Crystal & System & Functional & Remark & Result \\
\hline
bare TiN(100) & reaction [C4H9S]* + LaCp3 → C5H5* + [C4H9S]La(C5H5)2 (LaCp3 = tris(cyclopentadienyl)lanthanum) at a full inhibitor layer of butanethiol (bound by BuSH → C4H9S* + ½ H2; 5.6 per nm²), less one molecule per cell,, 1.78 nm² cell, gas at 10 Pa & transition-state theory on optB88-vdW//r²SCAN+rVV10 & not checked against measurements; from a constrained structure, not a true saddle; the reference layer relaxed to a lower form; the top may be a constrained point on the way into the layer; with estimated vibrations & Arrhenius activation energy of the reaction from the adsorbed state (250 °C) 2.00 eV; log10 of the rate constant of the reaction from the adsorbed state in s⁻¹ (250 °C) -6.2; log10 of the reaction probability per collision (250 °C) -13.4 \\
amorphous HfO2 slab terminated by 6.7 F per nm² & reaction Ru(tmm)(CO)3 → Ru(tmm)(CO)2* + CO (Ru(tmm)(CO)3 = tricarbonyl(trimethylenemethane)ruthenium) at a full inhibitor layer of butanethiol (bound by BuSH + F* → C4H9S* + HF; 4.2 per nm²), less one molecule per cell,, 1.19 nm² cell, gas at 10 Pa & transition-state theory on optB88-vdW//r²SCAN+rVV10 & not checked against measurements; one patch of a glass that a learned potential made; the slab has a lower form; with estimated vibrations & Arrhenius activation energy of the reaction from the adsorbed state (250 °C) 1.77 eV; log10 of the rate constant of the reaction from the adsorbed state in s⁻¹ (250 °C) -4.4; log10 of the reverse rate constant in s⁻¹ (250 °C) 11.8; log10 of the reaction probability per collision (250 °C) -13.9 \\
pristine W(110) & reaction [C4H9S]* + TaCl5 → Cl* + [C4H9S]TaCl4 at a full inhibitor layer of butanethiol (bound by BuSH → C4H9S* + ½ H2; 6.1 per nm²), less one molecule per cell,, 1.48 nm² cell, gas at 10 Pa & transition-state theory on r²SCAN+rVV10 & not checked against measurements; from a constrained structure, not a true saddle; other bonds change too; the adsorbed precursor is ionized, so this holds only at about one per cell; the reference layer relaxed to a lower form; the top may be a constrained point on the way into the layer; with estimated vibrations & Arrhenius activation energy of the reaction from the adsorbed state (400 °C) 0.88 eV; log10 of the prefactor of the reaction from the adsorbed state in s⁻¹ (400 °C) 12.4; log10 of the rate constant of the reaction from the adsorbed state in s⁻¹ (400 °C) 5.9 \\
amorphous SiO2 surface with an OH density of 4.1 nm⁻² & reaction O-[C10H23Si]* + MoCl5 → O-MoCl4* + [C10H23Si]Cl at a full inhibitor layer of (dimethylamino)dimethyl(octyl)silane (bound by SiMe2(nOct)(NMe2) + H* → SiC10H23* + C2H7N; 2.8 per nm²), 1.45 nm² cell, gas at 10 Pa & transition-state theory on r²SCAN+rVV10 & not checked against measurements; one patch of a glass that a learned potential made; the slab has a lower form; with estimated vibrations & Arrhenius activation energy of the reaction from the adsorbed state (400 °C) 2.39 eV; log10 of the prefactor of the reaction from the adsorbed state in s⁻¹ (400 °C) 12.2; log10 of the rate constant of the reaction from the adsorbed state in s⁻¹ (400 °C) -5.7; log10 of the reverse rate constant in s⁻¹ (400 °C) 5.5; log10 of the reaction probability per collision (400 °C) -17.1 \\